Simulation summary

Zr₃Al₃Si₂ (No. 189) / r²SCAN / bare conduction-electron plasma energy Ep: 2.24 eV / unscreened plasma energy (minimum over polarisation directions): 1.61 eV / lowest plasmon energy: 17.09 eV / solar absorptance αs (opaque): 45 % / T_lum (film thickness 10 nm): 21 % / hyperbolic window width: 0.00 eV